Computed values

| Formula | Functional | Remark | Log10 of the forward rate constant in s⁻¹ (200 °C) | Log10 of the forward rate constant in s⁻¹ (300 °C) | Log10 of the forward rate constant in s⁻¹ (400 °C) | Log10 of the backward rate constant in s⁻¹ (300 °C, per site at unit coverages) | Log10 of the reaction probability per collision from the gas (300 °C) |
|---|---|---|---|---|---|---|---|
| AlH3(N(CH3)3)(ads) → AlH2(N(CH3)3)(ads) + H(ads) on Ru(0001) | harmonic transition-state theory on RPBE//rev-vdW-DF2 | it probably has a faster way to split | 12.8 | 13.0 | 13.1 | 12.6 | 0.0 |
| C2H6(ads) → 2 CH3(ads) on Mo(321) | harmonic transition-state theory on r²SCAN+rVV10//rev-vdW-DF2 | the same calculation in rev-vdW-DF2 missed its lab check on barriers | -2.4 | 0.2 | 2.0 | -11.7 | -10.3 |